Calculated properties

crystal & case & method & remark & result \\
\hline
SiH3SiH2SiH2 adsorbed on Si-terminated Mo3Si(110) precovered with 14.8 F per nm² & 1.35 nm² cell & RPBE//rev-vdW-DF2 & the same calculation in rev-vdW-DF2 missed its lab check on clean surfaces; the surface itself rearranges; the layer rearranges into a lower form than its reference; the layer has a lower arrangement that the search missed; may include a further rebuilding of the surface & formation energy (against SiH4(g) and H2(g)) 0.97 eV \\
interstitial H near the interface of monoclinic ZrO2(001) on amorphous SiO2 & 6.3 Å into the amorphous SiO2 from interface 1, bonded to 1 O at charge +1, bonded to 1 Si at charge -1, Fermi level at the VBM of monoclinic ZrO2, against H2 molecules & DFT-HSE06 & one site in one model; its depth differs with its charge; not checked against measurements & formation energy (charge +1) -2.29 eV \\
Ni(CH3CH(CH2)NC(CH3)NCH(CH3)CH3) adsorbed on Ni/Si-terminated NiSi(010) (axes b < a < c) & - & r2SCAN+rVV10//rev-vdW-DF2 & the same calculation in rev-vdW-DF2 missed its lab check & formation energy (against Ni(s), CH4(g), NH3(g) and H2(g)) 4.51 eV \\
SiH2CH3 adsorbed on Si-terminated TaSi2(10-12) precovered with 3.9 N(CH3)2 per nm² & 1.53 nm² cell & rev-vdW-DF2 & this method missed its lab check on clean surfaces; the surface itself rearranges & formation energy (against CH4(g), SiH4(g) and H2(g)) -0.52 eV; change in adsorption energy from the clean surface (positive if weaker) 0.32 eV \\
oxygen interstitial defect in amorphous In-Ga-Zn oxide of metal composition In:Ga:Zn = 2:1:3 & at a site where it rests at charge 0 as a peroxide ion, with O bonded to Zn at 1.95 Å, Zn at 2.13 Å, In at 2.24 Å, and O bonded to Zn at 2.02 Å, Ga at 2.16 Å, Zn at 2.47 Å, Fermi level at the conduction band minimum, against ½O2 & HISS & a learned potential made the glass; not checked against measurements, and a related check on crystals missed; one site in one model & formation energy (charge -2) -1.72 eV \\
CH$_{2}$CH$_{2}$CO/Ir(100) & - & r2SCAN+rVV10//rev-vdW-DF2 & the same calculation in rev-vdW-DF2 missed its lab check & formation energy (against CH4(g), H2O(g) and H2(g)) 2.24 eV \\
AlCp adsorbed on Al/Cu-terminated θ-CuAl2(101) & - & r2SCAN+rVV10//rev-vdW-DF2 & the same calculation in rev-vdW-DF2 missed its lab check & formation energy (against AlCp(g)) -2.00 eV; formation energy (against Al(s), CH4(g) and H2(g)) 5.75 eV \\
Hf(HCl)(NH2)Cp2Cl adsorbed on Hf/N-terminated HfN(100) & - & RPBE//rev-vdW-DF2 & the same calculation in rev-vdW-DF2 missed its lab check; an adsorbate's ring lies on the surface, and has nearly left its metal; some starts fell apart, so it may be short-lived & formation energy (against Hf(s), CH4(g), HCl(g), NH3(g) and H2(g)) 9.50 eV \\
atomic Al adsorbed on Al/Co-terminated CoAl(110) precovered with 7.7 Al(CH3) per nm² & A = 0.91 nm² & RPBE//rev-vdW-DF2 & the same calculation in rev-vdW-DF2 missed its lab check on clean surfaces & formation energy (against Al(s)) 0.50 eV; change in adsorption energy from the clean surface (positive if weaker) 0.84 eV \\
OOH on Me-amd-precovered Ru(0001) (3.1 Me-amd/nm²) & 1.59 nm² cell, Me-amd: N,N'-dimethylacetamidinate & RPBE//rev-vdW-DF2 & the same calculation in rev-vdW-DF2 missed its lab check on clean surfaces; an adsorbed state may be short-lived & formation energy (against H2O(g) and H2(g)) 3.92 eV \\
Cu(CF2C(O)CHC(CF3)O)(cod) adsorbed on Al/Cu-terminated η2-CuAl(001) (axes b < c < a) & cod: 1,5-cyclooctadiene & rev-vdW-DF2 & this method missed its lab check & formation energy (against Cu(s), CH4(g), H2O(g), HF(g) and H2(g)) 14.73 eV \\
Ga vacancy near the Si$_{3}$N$_{4}$/Al$_{0.25}$Ga$_{0.75}$N interface, polar faces & 3.9 Å into the Al0.25Ga0.75N from interface 2, the N face, (000-1), of Al0.25Ga0.75N against Si3N4, at a site bonded to 4 N, Fermi level at the VBM of Al0.25Ga0.75N, against α-Ga & DFT-HSE06 & one site in one model; the defect moves or rebonds away from this site; a hybrid's energy for a metal is a doubtful reference; not checked against measurements & formation energy (charge +4) 4.11 eV; formation energy (charge +3) 4.39 eV; formation energy (charge +2) 5.60 eV; formation energy (charge -2) 11.16 eV \\
In on Al's site near the interface of Al2O3 on As-terminated In0.5Ga0.5As(001) & 0.2 Å into the amorphous Al2O3 from interface 1, the upper As-terminated (001) face of In0.5Ga0.5As against Al2O3, at a site bonded to 1 As + 4 O, Fermi level at the VBM of In0.5Ga0.5As, against tetragonal In and fcc Al & HISS & one site in one model; includes a wider rearrangement of the stack; not converged with the cell's size; a hybrid's energy for a metal is a doubtful reference; not checked against measurements & formation energy (charge 0) 2.92 eV; formation energy (charge -1) 3.46 eV; formation energy (charge -2) 4.22 eV \\
interstitial C near the interface of nitrided SiO2 on 4H-SiC(11-20) & 2.3 Å into the 4H-SiC from interface 2, bonded to 1 C + 1 N + 1 Si at charge +2, bonded to 4 Si at charge -1, Fermi level at the VBM of 4H-SiC, against graphite & DFT-r2SCAN & one site in one model; the defect moves or rebonds away from this site; its depth differs with its charge; not checked against measurements & formation energy (charge -1) 6.82 eV \\
SiCl/Rh(100) & - & r2SCAN+rVV10//rev-vdW-DF2 & the same calculation in rev-vdW-DF2 missed its lab check & formation energy (against SiH4(g), HCl(g) and H2(g)) -3.85 eV \\
Cl on O's site in amorphous InGaZnO4 of low density (5.53 g/cm³) & at an O site originally bonded to Zn at 2.07 Å, In at 2.09 Å, In at 2.15 Å, Zn at 2.17 Å, Fermi level at the conduction band minimum, against ½Cl2 and ½O2 & HISS & a learned potential made the glass; not checked against measurements; one site in one model; includes a lasting rearrangement of the glass & formation energy (charge +1) 2.17 eV \\
Sn_Zn defect near the interface between amorphous Al$_{2}$O$_{3}$ and the amorphous InGaZn$_{4}$O$_{7}$ beneath it & 3.7 Å into the amorphous InGaZn4O7 from interface 2, at a site bonded to 5 O, Fermi level at the VBM of amorphous InGaZn4O7, against grey Sn and hcp Zn & DFT-HSE06 & one site in one model; a hybrid's energy for a metal is a doubtful reference; not checked against measurements & formation energy (charge +2) -4.31 eV \\
Zn_Hf defect near the interface between amorphous HfO$_{2}$ and the amorphous InGa$_{3}$Zn$_{2}$O$_{8}$ beneath it & a-HfO$_{2}$, 1.3 Å from interface 2, 6-fold O-coordinated site, E$_{F}$ = VBM of a-InGa$_{3}$Zn$_{2}$O$_{8}$, μ referenced to hcp Zn and hcp Hf & HISS & one site in one model; not converged with the cell's size; a hybrid's energy for a metal is a doubtful reference; not checked against measurements & formation energy (charge +2) 5.99 eV; formation energy (charge -2) 13.86 eV \\
HCO adsorbed on Al/Ru-terminated RuAl(110) & - & optB88-vdW//rev-vdW-DF2 & the same calculation in rev-vdW-DF2 missed its lab check & formation energy (against CH4(g), H2O(g) and H2(g)) 0.69 eV \\
SiCl$_{2}$I–ScSi(010) adsorption system (scandium/silicon surface termination, Miller indices in the c < a < b setting) & - & optB88-vdW//rev-vdW-DF2 & the same calculation in rev-vdW-DF2 missed its lab check & formation energy (against HCl(g), SiH4(g), HI(g) and H2(g)) -5.11 eV \\
Al$_{2}$O$_{3}$/Si(001) interface with a nearby oxygen vacancy & 2.3 Å into the amorphous Al2O3 from interface 2, the lower (001) face of Si against Al2O3, at a site bonded to 3 Al, Fermi level at the VBM of Si, against O2 molecules & DFT-HSE06 & one site in one model; not converged with the cell's size; a lower structure may be missing; not checked against measurements & formation energy (charge +2) 4.08 eV \\
Ni(CH$_{3}$C(O)CHC(CH$_{2}$)O) adspecies on the Al-terminated (10-11) surface of Ni$_{2}$Al$_{3}$ & - & RPBE//rev-vdW-DF2 & the same calculation in rev-vdW-DF2 missed its lab check & formation energy (against Ni(s), CH4(g), H2O(g) and H2(g)) 4.70 eV \\
AlCpCl adsorbed on Al-terminated D023-ZrAl3(110) & - & rev-vdW-DF2 & this method missed its lab check & formation energy (against Al(s), CH4(g), HCl(g) and H2(g)) 3.13 eV \\
hydrogen interstitial near the h-BN–1L WSe$_{2}$ interface & 0.5 Å into the monolayer WSe2 from interface 2, bonded to 1 N at charge +1, bonded to 1 B at charge -1, Fermi level at the VBM of monolayer WSe2, against H2 molecules & HISS & one site in one model; not converged with the cell's size; not checked against measurements & formation energy (charge -1) 3.27 eV \\
O vacancy occupied by a single H atom in amorphous In-W-Zn-O (In:W:Zn = 3:1:2) & mean over sites, Fermi level at the conduction band minimum, against ½O$_{2}$ and ½H$_{2}$ & HISS & a learned potential made the glass; not checked against measurements; single trapped electrons weren't searched, and may be lower in hybrids & formation energy (charge +1) 3.97 eV \\
Al_Ga defect near the interface between amorphous Al$_{2}$O$_{3}$ and the amorphous InGaZnO$_{4}$ beneath it & 2.2 Å into the amorphous InGaZnO4 from interface 1, at a site bonded to 5 O, Fermi level at the VBM of amorphous InGaZnO4, against fcc Al and α-Ga & DFT-r2SCAN & one site in one model; not checked against measurements & formation energy (charge 0) -2.89 eV \\
atomic carbon adsorbed on molybdenum (110) with chlorine preadsorbed at 8.9 atoms/nm² & A = 1.12 nm² & r2SCAN+rVV10//rev-vdW-DF2 & the same calculation in rev-vdW-DF2 missed its lab check on clean surfaces; the surface itself rearranges; the layer rearranges into a higher form than its reference, and a lower one may exist & formation energy (against CH4(g) and H2(g)) 1.30 eV; change in adsorption energy from the clean surface (positive if weaker) 0.36 eV \\
vacant O site near the interface of the HfO$_{2}$/SiO$_{2}$ stack on the (110) face of Si & 1.2 Å into the amorphous SiO2 from interface 1, the upper (110) face of Si against SiO2, at a site bonded to 2 Si, Fermi level at the VBM of Si, against O2 molecules & DFT-HSE06 & one site in one model; not converged with the cell's size; not checked against measurements & formation energy (charge +1) 6.12 eV \\
O interstitial defect in amorphous Ga$_{2}$O$_{3}$ & at a site where it rests at charge 0 as a peroxide ion, with O bonded to Ga at 2.14 Å, Ga at 2.16 Å, and O bonded to Ga at 1.84 Å, Fermi level at the conduction band minimum, against ½O2 & HSE06 (relaxed in HSE06) & a learned potential made the glass; not checked against measurements, and a related check on crystals missed; one site in one model; a lower form of another sort isn't counted & formation energy (charge -1) -0.69 eV \\
Mo(cyclo[CCHCHCHCH]) adsorbed on Si-terminated Mo5Si3(110) & - & r2SCAN+rVV10//rev-vdW-DF2 & the same calculation in rev-vdW-DF2 missed its lab check & formation energy (against Mo(s), CH4(g) and H2(g)) 5.97 eV \\
H interstitial near the Ge(001) interface with HfO$_{2}$ & 1.2 Å into the Ge from interface 2, the lower (001) face of Ge against HfO2, bonded to 1 O at charge +1, bonded to 1 O at charge -1, Fermi level at the VBM of Ge, against H2 molecules & HISS & one site in one model; its depth differs with its charge; not checked against measurements & formation energy (charge +1) -0.39 eV \\
interstitial hydrogen close to the interface of a-HfO$_{2}$ on 1L WS$_{2}$ & 5.6 Å into the amorphous HfO2 from interface 2, bonded to 1 O at charge +1, bonded to 3 Hf at charge -1, Fermi level at the VBM of monolayer WS2, against H2 molecules & r2SCAN+rVV10 & one site in one model; its depth differs with its charge; not checked against measurements & formation energy (charge +1) -1.83 eV \\